Simulation summary

We ran DFT-PBE on In2NAs in R3m (-2% biaxial strain in the (0001) plane) and found that its (0001) out-of-plane strain is 1.265 %.
We ran DFT-PBEsol on Co2Al5 in P63/mmc (+1.6% biaxial strain in the (0001) plane) and found that its (0001) out-of-plane strain is -0.759 %.
We ran PBE+D3(BJ) on trigonal ordered GaTe0.125Se0.875 in P3m1, trigonal (-0.8% biaxial strain in the (0001) plane) and found that its (0001) out-of-plane strain is 0.476 %.
We ran PBE+D3(BJ) on trigonal Mo4S3Se3Te2 in P3m1, trigonal (+0.8% biaxial strain in the (0001) plane) and found that its (0001) out-of-plane strain is -0.293 %.
We ran DFT (r2SCAN) on trigonal SnSi2CGe2 in P3m1, trigonal (+1% biaxial strain in the (0001) plane) and found that its (0001) out-of-plane strain is -0.321 %.
When Sn5C4Ge in R3m (+0.75% biaxial strain in the (0001) plane) is calculated with rev-vdW-DF2, the (0001) out-of-plane strain is -0.918 %.
When trigonal ordered CdS0.5Se0.5 in P3m1, trigonal (+2.25% biaxial strain in the (0001) plane) is calculated with DFT-PBEsol, the (0001) out-of-plane strain is -2.033 %.
We ran DFT-PBEsol on rhombohedral ordered CdS0.6Se0.4 in R3m, rhombohedral (+3% biaxial strain in the (0001) plane) and found that its (0001) out-of-plane strain is -2.643 %.
When shandite Co3Sn2S2 (-0.5% biaxial strain in the (0001) plane) is calculated with DFT-PBE, the (0001) out-of-plane strain is 0.300 %.
We ran DFT-PBEsol on rhombohedral Na2HCl in R-3m, rhombohedral (+1% biaxial strain in the (0001) plane) and found that its (0001) out-of-plane strain is -0.601 %.
We ran PBE+D3(BJ) on trigonal ZnAl2SnO6 in P-3m1, trigonal (+1% biaxial strain in the (0001) plane) and found that its (0001) out-of-plane strain is -1.835 %.
We ran DFT-PBE on trigonal Sc3Ga2AlN6 in P3m1, trigonal (+1.5% biaxial strain in the (0001) plane) and found that its (0001) out-of-plane strain is -1.616 %.
We ran DFT-PBEsol on rhombohedral ordered RuGe0.25Si0.75 in R3, rhombohedral (+1.5% biaxial strain in the (0001) plane) and found that its (0001) out-of-plane strain is -0.926 %.
When nevskite (BiSe) in P-3m1 (+0.5% biaxial strain in the (0001) plane) is calculated with r2SCAN+D3(BJ), the (0001) out-of-plane strain is -0.654 %.
When hexagonal lanthanum oxide in P-3m1, trigonal (+3% biaxial strain in the (0001) plane) is calculated with DFT-PBE, the (0001) out-of-plane strain is -3.651 %.
When rhombohedral Ni3In2PBr in R3m, rhombohedral (+1% biaxial strain in the (0001) plane) is calculated with DFT-PBEsol, the (0001) out-of-plane strain is -0.707 %.
When wurtzite gallium arsenide in P6_3mc, hexagonal (+1.2% biaxial strain in the (0001) plane) is calculated with DFT-PBE, the (0001) out-of-plane strain is -0.390 %.
When WNbSe3Te in P3m1 (+1% biaxial strain in the (0001) plane) is calculated with rev-vdW-DF2, the (0001) out-of-plane strain is -0.476 %.
We ran DFT-PBEsol on TiMoN2 in P63/mmc (+1% biaxial strain in the (0001) plane) and found that its (0001) out-of-plane strain is -0.413 %.
When rhombohedral Al2NP in R3m, rhombohedral (-1% biaxial strain in the (0001) plane) is calculated with PBE+D3(BJ), the (0001) out-of-plane strain is 0.537 %.
We ran DFT-PBEsol on MgCdTe2 in P3m1 (-1.5% biaxial strain in the (0001) plane) and found that its (0001) out-of-plane strain is 1.281 %.
When indium nitride (InN) (+3% biaxial strain in the (0001) plane) is calculated with DFT-PBEsol, the (0001) out-of-plane strain is -2.507 %.
We ran DFT-PBE on trigonal SnGe2Se3 in P-3m1, trigonal (-0.5% biaxial strain in the (0001) plane) and found that its (0001) out-of-plane strain is 0.424 %.
When hexagonal ZrMn6Al3As3 in P-6m2, hexagonal (+3% biaxial strain in the (0001) plane) is calculated with DFT-PBEsol, the (0001) out-of-plane strain is -1.038 %.
When rhombohedral ordered NaCl0.8Br0.2 in R-3m, rhombohedral (-2.25% biaxial strain in the (0001) plane) is calculated with DFT-PBEsol, the (0001) out-of-plane strain is 1.984 %.
We ran DFT (LDA) on rhombohedral Cr3MnSi4 in R3, rhombohedral (-0.8% biaxial strain in the (0001) plane) and found that its (0001) out-of-plane strain is 0.562 %.
We ran DFT-PBEsol on trigonal CaCd2P2 in P-3m1, trigonal (-1% biaxial strain in the (0001) plane) and found that its (0001) out-of-plane strain is 0.715 %.
We ran PBE+D3(BJ) on trigonal Hg2Sb2Te5 in P-3m1, trigonal (-1% biaxial strain in the (0001) plane) and found that its (0001) out-of-plane strain is 1.347 %.
When trigonal ordered W0.5Mo0.5Te2 in P-3m1, trigonal (+1.6% biaxial strain in the (0001) plane) is calculated with rev-vdW-DF2, the (0001) out-of-plane strain is -0.815 %.
We ran PBE+D3(BJ) on trigonal ordered ScTe0.5Se0.5 in P3m1, trigonal (+1.6% biaxial strain in the (0001) plane) and found that its (0001) out-of-plane strain is -1.337 %.
When WSiC2 in P63mc (-2% biaxial strain in the (0001) plane) is calculated with DFT-PBE, the (0001) out-of-plane strain is 0.987 %.
We ran DFT-PBE on In2Ga5AlN8 in P3m1 (-0.8% biaxial strain in the (0001) plane) and found that its (0001) out-of-plane strain is 0.406 %.